First-principles data

Task: estimate the HSE06 result for Mn2Sr2OS2F2 (space group I4/mmm, #139).
Answer: ρ 4.355 g/cm³, average nearest-neighbor distance ⟨dNN⟩ 2.389 Å, lattice parameter along the a axis 4.095 Å, lattice parameter c 18.34 Å and mean S-site bond distance (CN = 4) 2.712 Å

Task: estimate the r2SCAN result for AgNa2F3 (space group Immm, #71).
Answer: ρ 4.430 g/cm³, average nearest-neighbor distance ⟨dNN⟩ 2.290 Å, lattice parameter along the a axis 3.273 Å, b 4.726 Å, lattice parameter c 10.22 Å and mean F-site bond distance (CN = 6) 2.365 Å

Q: What does HSE06 give for Hf2SrRa2O7 (space group I4/mmm, #139)?
A: The ρ is 8.714 g/cm³, the average nearest-neighbor distance ⟨dNN⟩ is 2.271 Å, the lattice parameter along the a axis is 4.167 Å, the lattice parameter c is 22.14 Å and the mean Ra-site bond distance (CN = 9) is 2.931 Å.

Q: What does r2SCAN give for SnSrO3 (space group C2/m, #12)?
A: The ρ is 5.601 g/cm³, the average nearest-neighbor distance ⟨dNN⟩ is 2.076 Å, the lattice parameter along the a axis is 13.57 Å, the b is 3.332 Å, the lattice parameter c is 7.075 Å and the β (conventional cell) is 109.5 deg.
In experiments on SnSrO3 (orthorhombic, Pnma), the density is 6.56 g/cm³ (powder, X-ray density).

Task: estimate the r2SCAN result for MnPd2Ga (space group Fm-3m).
Answer: ρ 9.589 g/cm³, average nearest-neighbor distance ⟨dNN⟩ 2.668 Å, lattice parameter along the a axis 6.160 Å and mean Pd-site bond distance (CN = 8) 2.668 Å
Measurements on it find a = 6.18 Å (L2_1).

Task: estimate the r2SCAN result for CrMo2Pt6Zn3 (space group Cmmm) (remark: not the ground state).
Answer: ρ 15.23 g/cm³, average nearest-neighbor distance ⟨dNN⟩ 2.669 Å, lattice parameter along the a axis 3.939 Å, b 11.90 Å, lattice parameter c 7.490 Å and mean Pt-site bond distance (CN = 12) 2.748 Å

Q: What does rVV10 give for InTlH2S2 (space group P-1, #2)?
A: The ρ is 4.529 g/cm³, the average nearest-neighbor distance ⟨dNN⟩ is 1.949 Å, the lattice parameter along the a axis is 3.997 Å, the b is 6.959 Å, the lattice parameter c is 10.84 Å and the average nearest-neighbor distance around In (CN = 4) is 2.608 Å.

Q: What does r2SCAN give for ThAg2K2S4 (space group C2/m, #12)?
A: The ρ is 4.778 g/cm³, the average nearest-neighbor distance ⟨dNN⟩ is 2.751 Å, the lattice parameter along the a axis is 15.10 Å, the b is 4.173 Å, the lattice parameter c is 7.724 Å and the β (conventional cell) is 110.9 deg.